We ran HISS on CrS2Sn [R-3m] (FM configuration) and found that its calculated bandgap energy is 0.0 eV.